formula & symmetry & system & method & remark & surface energy σ [J/m^2] \\
\hline
LiSe$_4$Zn$_3$ & I$\bar{4}$2m, No. 121 & (001) surface plane & r²SCAN+rVV10 & - & 0.36 \\
K$_2$P$_2$S$_6$ & Immm, No. 71 & (100) surface plane & r²SCAN+rVV10 & - & 0.23 \\
YBi3Te6 & R3m & (11-20) surface & r²SCAN+rVV10 & - & 0.65 \\
IOTm & P4/nmm, No. 129 & (001) surface plane & r²SCAN+D4 & - & 0.10 \\
Mg$_5$NiPt$_6$ & Immm, No. 71 & (112) surface plane & r²SCAN & - & 1.69 \\
wollastonite (CaSiO3) & P-1 & (001) surface & r²SCAN & - & 0.78 \\
Zr3Cd2O & P4132 & (100) surface & r²SCAN+rVV10 & - & 1.83 \\
Ag2BeSiTe4 & I-4 & (121) surface & r²SCAN+rVV10 & - & 0.50 \\
η-Mo3Fe3N & Fd-3m & (100) surface & r²SCAN & - & 2.76 \\
As$_{16}$S$_{17}$ & P2, No. 3 & (101) surface plane & r²SCAN+rVV10 & - & 0.17 \\
Al$_3$Pd$_5$ & Pbam, No. 55 & (041) surface plane & r²SCAN & - & 1.53 \\
C$_2$GaNb$_4$ & P6$_3$/mmc, No. 194 & (20$\bar{2}$3) surface plane & r²SCAN & - & 2.58 \\
CrCuS$_4$Sn & Imma, No. 74 & (031) surface plane & r²SCAN & - & 0.67 \\
trigonal F$_6$GeK$_2$ & - & (10$\bar{1}$0) surface plane & r²SCAN & - & 0.27 \\
HgZnSeS & R3m & (01-18) surface & r²SCAN+rVV10 & - & 0.47 \\
MgMo$_2$O$_4$ & Fd$\bar{3}$m, No. 227 & (100) surface plane & r²SCAN+U & - & 1.68 \\
AsCoS & P2$_1$3, No. 198 & (221) surface plane, spin polarisation off & r²SCAN+rVV10 & may be polar & 1.81 \\
VMo4Si3 & I4/mcm & (111) surface & r²SCAN & - & 2.66 \\
ordered Hf$_{0.125}$Zr$_{0.875}$ & Immm, No. 71 & (031) surface plane & r²SCAN & - & 1.98 \\
BaHo$_2$NiO$_5$ & Immm, No. 71 & (015) surface plane & r²SCAN+U & - & 1.14 \\
B$_2$MoNb$_2$ & P4/mbm, No. 127 & (110) surface plane & r²SCAN & - & 3.53 \\
Au$_3$Cd$_5$Rb & Cmcm, No. 63 & (111) surface plane & r²SCAN & perhaps lowered by a distortion & 0.54 \\
NbI3Cl & C2/m & (20-3) surface & r²SCAN+rVV10 & - & 0.16 \\
Bi$_2$Ir$_2$O$_7$ & Fd$\bar{3}$m, No. 227 & (331) surface plane & r²SCAN & - & 1.17 \\
Rb$_4$Te$_4$Zr & P4$_2$/nmc, No. 137 & (110) surface plane & r²SCAN & - & 0.10 \\
AsFSrZn & P4/nmm, No. 129 & (101) surface plane & r²SCAN & - & 0.69 \\
CsSn6Te8 & P-3 & (4-2-21) surface & r²SCAN+rVV10 & - & 0.38 \\
O$_8$Ta$_3$V & Cm, No. 8 & (40$\bar{1}$) surface plane & r²SCAN & - & 1.01 \\
orthorhombic NiO$_3$Y perovskite & - & (112) surface plane & r²SCAN & - & 1.50 \\
CsCl-type BeCo & - & (210) surface plane & r²SCAN & - & 2.57 \\
Hf$_2$InNb & Cmcm, No. 63 & (110) surface plane & r²SCAN+rVV10 & - & 1.91 \\
Cu$_2$GaInTe$_4$ & I$\bar{4}$, No. 82 & (100) surface plane & r²SCAN & - & 0.57 \\